{"compound": "AgAu3Sb4Te4", "space_group": "Cm", "method": "HSE06", "remark": "doubtful: it relaxed to a cell whose proportions differ from the given one's by over 8%", "DOS near EF (about ±0.4 eV) [states/eV per atom]": 0.185, "formation energy referenced to the C2/m phases of AgSbTe and AuSbTe [meV atom⁻¹]": 6.802}
{"compound": "Ni2RhZn3", "space_group": "P4/mmm", "method": "HSE06", "DOS near EF (about ±0.2 eV) [states/eV per atom]": 0.246}
{"compound": "C2MoU(001) surface", "space_group": "Pnma", "system": "film 11.0 angstroms in thickness", "method": "PBEsol+D3(BJ)-ATM+SOC", "DOS near EF (about ±0.2 eV) [states/eV per atom]": 1.330}
{"compound": "Mg4Se5Zn(100) surface", "space_group": "I-4m2", "system": "film 6.2 angstroms in thickness", "method": "BLYP", "calculated band gap Eg [eV]": 2.3}